Simulation summary

Calculations on polar orthorhombic HfO<sub>2</sub> (space group 29) with cation-site Y at 6.25% and compensating O vacancies on 1.56% of the O sublattice ((111) film at 0% biaxial strain, one quasi-random Hf30Y2O63 cell, lowest unconstrained path found for polarization reversal in 32 formula units) with DFT-LDA (remark: not checked against measurements) yield a polarisation switching barrier of 49.1 meV per formula unit. Calculations on polar orthorhombic Hf<sub>0.25</sub>Zr<sub>0.75</sub>O<sub>2</sub> (space group 29) with cation-site Sr at 3.12% and compensating O vacancies on 1.56% of the O sublattice (stress-free, one quasi-random Zr24Hf7SrO63 cell, lowest unconstrained path found for polarization reversal in 32 formula units) with HSE06 on r2SCAN+rVV10 geometries (remark: not checked against measurements) yield a polarisation switching barrier of 31.5 meV per formula unit. With DFT-LDA, we obtain for polar orthorhombic (Pca21) HfO2 with Y on 3.12% of the cation sites and H on 1.56% of the anion sites (stress-free, one quasi-random Hf31YO63H cell, uniform polarization reversal through the tetragonal structure) (remark: not checked against measurements) a polarisation switching barrier of 72.4 meV per formula unit, an E<sub>reversed</sub> − E<sub>initial</sub> (dopants fixed in place) of 7.0 meV per formula unit and a P<sub>s</sub> = ΔP/2 along the c axis of 54.7 μC/cm2. Calculations on o-ZrO<sub>2</sub> (Pca2₁, polar) ((011) film at -3% biaxial strain, uniform polarization reversal through the tetragonal structure) with GGA-PBEsol (remark: not checked against measurements) yield a polarisation switching barrier of 28.5 meV per formula unit and a P<sub>s</sub> = ΔP/2 along the c axis of 59.6 μC/cm2.